Computed values

compound	space group	theory	me* [mₑ]
Rb2LiEuBr6	Fm-3m	r²SCAN+rVV10	10.00
RbBeBr3	C2/m	r²SCAN+rVV10	0.35
K2PuO2Cl4	C2/m, no. 12	r²SCAN+rVV10	13.00
Na2MnGa2O6	C2/m, no. 12	r²SCAN+U	8.30
C10H14Cl4N4Zn	C2/c, no. 15	r²SCAN+rVV10	6.40
RbLiBr2	Cmcm, no. 63	r²SCAN+rVV10	0.39
GdLuCu2O2Te2	P4mm	DFT (r2SCAN)	2.10
Nb2Co2AlBi	I-42d, no. 122	DFT (r2SCAN)	0.79
Li3CaP2	Immm, no. 71	DFT (r2SCAN)	0.75
Cs2YbMgBi2	P-4m2, no. 115	r²SCAN+rVV10	0.43
C15H14O7	P21, no. 4	r²SCAN+rVV10	22.00
GdBiCu2O2S2	P4mm, no. 99	DFT (r2SCAN)	0.30